Simulation summary

crystal & space group & system & method & remark & energy of substitution [eV] \\
\hline
tetragonal In2 Sc1 Zr9 & P4/mmm, tetragonal & Cd$_{In}$, on 1 of 8 sublattice sites & r²SCAN & - & 0.78 \\
tetragonal Al8 Au4 Ca1 Si1 & P4mm, tetragonal & Pt$_{Au}$ (site 4 of 4), on 1 of 8 sublattice sites & r2SCAN+SOC & doubtful: it includes the strain energy of another functional's geometry & -1.01 \\
orthorhombic Mg1 O3 V1 & Cmcm, orthorhombic & Fe$_{V}$, on 1 of 8 sublattice sites & DFT-LDA & doubtful: it includes the strain energy of another functional's geometry & 3.81 \\
Rh4Cu5 & I4/mmm & Ni substituting for Cu (next to 4 Cu and 8 Rh), 1 in 15 & SevenNet-0 (machine-learned potential) & - & -0.10 \\
hexagonal WC & - & Se$_{C}$, on 1 of 18 sublattice sites & HSE & doubtful: it includes the strain energy of another functional's geometry & 3.49 \\
C40 CrSi2 & P6222 & Cd substituting for Si, 1 in 18 & r²SCAN & - & 3.07 \\
trigonal Al3 Au1 Ge2 Y3 & P31m, trigonal & Hf$_{Y}$, on 1 of 9 sublattice sites & PET-OMAD-S (machine-learned potential) & - & 1.09 \\
orthorhombic C1 Ge2 Si2 & Imm2, orthorhombic & B$_{Si}$ (site 1 of 4), on 1 of 20 sublattice sites & PET-OMAD-S (machine-learned potential) & - & -0.40 \\
monoclinic Cu1 Ga5 Te8 & C2, monoclinic & Se$_{Te}$ (site 1 of 4), on 1 of 24 sublattice sites & GGA-PBEsol & - & -0.34 \\
orthorhombic Pt1 Ta1 & Pmma, orthorhombic & Fe$_{Pt}$, on 1 of 16 sublattice sites & r²SCAN & - & 1.91 \\
ε-TiO & - & Ta$_{Ti}$ (6-fold site), on 1 of 18 sublattice sites & r2SCAN+SOC & - & 2.49 \\
rhombohedral Lu2 O3 & R$\bar{3}$c, rhombohedral & N$_{O}$, on 1 of 18 sublattice sites & HSE & - & 5.63 \\
monoclinic C1 Si5 & P2/m, monoclinic & As$_{Si}$ (site 3 of 5), on 1 of 20 sublattice sites & r2SCAN+SOC & - & -0.18 \\
CoNi3Si8 & Fmmm & Sb substituting for Si, 1 in 16 & r²SCAN & - & 2.24 \\
tetragonal LaVO$_4$ & I4$_1$/amd, tetragonal & Ta$_{La}$, on 1 of 6 sublattice sites & GGA-PBEsol & - & 5.47 \\
baddeleyite (ZrO$_2$) & - & Au$_{Zr}$, on 1 of 8 sublattice sites & MACE-MPA-0+D3(BJ) (machine-learned potential) & - & 12.02 \\
tetragonal Ba2 Nb1 O6 Tl1 & I4/m, tetragonal & Mg$_{Tl}$, on 1 of 4 sublattice sites & HSE & doubtful: the cell isn't fully relaxed & -2.49 \\
monoclinic Ba5 F2 N4 Ta1 & Cm, monoclinic & P$_{N}$ (4-fold site), on 1 of 12 sublattice sites & PET-OMat-S (machine-learned potential) & - & 0.02 \\
monoclinic Al1 As1 Ga2 Sb2 & Pm, monoclinic & Si$_{Ga}$ (site 3 of 4), on 1 of 8 sublattice sites & HSE & doubtful: it includes the strain energy of another functional's geometry & 1.68 \\
trigonal O9 Sc1 Sr3 Ti2 & P$\bar{3}$m1, trigonal & Zr$_{Sr}$ (site 2 of 2), on 1 of 6 sublattice sites & GGA-PBEsol & - & -2.01 \\
monoclinic C4 Nb1 Si3 & Pm, monoclinic & Ge$_{C}$ (site 1 of 8), on 1 of 16 sublattice sites & r2SCAN+SOC & - & 3.61 \\
tetragonal Pd1 Tl2 & I4/mcm, tetragonal & Pt$_{Pd}$, on 1 of 8 sublattice sites & DFT-LDA & doubtful: it includes the strain energy of another functional's geometry & 0.26 \\
triclinic As3 Ga3 In4 Sb4 & P1, triclinic & Te$_{As}$ (next to 4 In), on 1 of 6 sublattice sites & DFT-LDA & doubtful: it includes the strain energy of another functional's geometry & 0.30 \\
Ga3PSb2 & R3 & In substituting for Ga (site 3 of 4), 1 in 24 & r2SCAN+D3(BJ) & - & 0.39 \\
Cs2AgAuTe2 & P-6m2 & Sr substituting for Cs, 1 in 8 & N12 & - & 0.45 \\
monoclinic Fe4 Mn2 Ni5 Pd1 & P2/m, monoclinic & Re$_{Mn}$, on 1 of 4 sublattice sites & HSE & doubtful: it includes the strain energy of another functional's geometry & 0.85 \\
monoclinic La4 Pd2 Sn5 & C2/m, monoclinic & Ca$_{La}$ (15-fold site), on 1 of 12 sublattice sites & vdW-DF-C09 & doubtful: it includes the strain energy of another functional's geometry & 0.47 \\
monoclinic Ag2 Hg1 S2 Sn1 Te2 & C2, monoclinic & Tl$_{Hg}$, on 1 of 4 sublattice sites & r²SCAN & - & 0.21 \\
monoclinic As2 Se3 & C2/m, monoclinic & vanadium-for-As substitution (3-fold site), on 1 of 12 sublattice sites & MACE-MPA-0 (machine-learned potential) & doubtful: it includes the strain energy of another functional's geometry & -0.85 \\
hexagonal Ir3 La1 Pt2 & P6/mmm, hexagonal & K$_{La}$, on 1 of 6 sublattice sites & BEEF-vdW & doubtful: it includes the strain energy of another functional's geometry & 4.67 \\
Ti4InSiC2 & P-6m2 & Ge substituting for C, 1 in 8 & DFT-LDA & doubtful: it includes the strain energy of another functional's geometry & 3.79 \\
orthorhombic Ge3 In1 Pd4 Y2 & C222, orthorhombic & La$_{Y}$, on 1 of 6 sublattice sites & SevenNet-0 (machine-learned potential) & - & -0.30 \\